Simulation summary

WC predicts that the (100) surface of PtNiGeSi [Pmn21] (7.1 Å film) (remark: doubtful: it includes the strain energy of another functional's geometry) has a surface energy γ of 1.77 J m-2. HSE06 hybrid DFT predicts that a nanosheet of InI has a VBM depth below vacuum of 5.25 eV.